Simulation summary

Compound & Symmetry & Method & Result & experiment \\
\hline
Cd$_{2}$SSe & R3m & Stillinger-Weber (force field) & volume 26.2 Å³ per atom & - \\
B1 indium nitride & - & GFN1-xTB (tight binding) & bulk modulus 127 GPa & bulk modulus 170 GPa (rocksalt) \\
LiTiPd$_{2}$ & Fm$\bar{3}$m & GGA-PBEsol & formation energy -0.51 eV per atom & - \\
alpha-boron & - & GGA-PBEsol & hole mass (harmonic mean over directions) 0.277 m_e & B (β-rhombohedral, R-3m): hole mass 1.8 m_e \\